Q: What does r2SCAN with the gap of HSE06, with independent particles give for Bi<sub>2</sub>BaO<sub>6</sub> (P-31m, No. 162)?
A: The extinction coefficient k of the film at 532 nm is 0.00 and the optical constant n of the film at a wavelength of 532 nm is 2.06.

Q: What does r2SCAN+DMFT at 600 K with a fixed double counting, paramagnetic, from the conductivity under 0.5 eV give for Fe<sub>4</sub>GdB (P6/mmm, No. 191)?
A: The effective plasma frequency ω<sub>p</sub> from the DMFT optical spectral weight below 0.5 eV is 4.33 eV.

Q: What does r2SCAN+rVV10 give for niobyl arsenate (010) (C2/c, No. 15)?
A: The IP is 7.3 eV.

Task: estimate the r²SCAN result for MoTi<sub>2</sub> (I4/mmm, No. 139) (remark: the magnetic order is undecided).
Answer: magnetic moment 0.3 μB/atom

Q: What does the bands' velocities (r2SCAN, with PBEsol's spin-orbit correction) give for SnPtMgLi (F-43m, No. 216)?
A: The Drude plasma frequency calculated with r2SCAN is 6.29 eV.

Q: What does r²SCAN give for langasite-type Zn<sub>3</sub>La<sub>3</sub>Ge<sub>2</sub>SbO<sub>14</sub> (10-10)?
A: The surface energy per unit area is 0.8 J/m^2.

Task: estimate the linear response in r2SCAN result for AlY<sub>2</sub>Ge<sub>2</sub>Si (Pnma, No. 62).
Answer: electron-phonon coupling constant 0.83

Task: estimate the Boltzmann equation in r2SCAN result for CuGaTeS (Cc).
Answer: proportion of the phonon thermal conductivity due to interband tunnelling at 300 K in r2SCAN 0.97 %, anisotropy factor κ<sub>lat</sub>(max)/κ<sub>lat</sub>(min) at T = 300 K from the BTE with the r2SCAN meta-GGA 1.28, lattice thermal conductivity along the least conductive direction at 300 K (BTE, r2SCAN) 6.98 W/mK, mean phonon Γ/ω (r2SCAN, 300 K) 1.9 % and direction-averaged lattice contribution to the thermal conductivity at 300 K from Boltzmann transport theory at the r2SCAN level 7.95 W/mK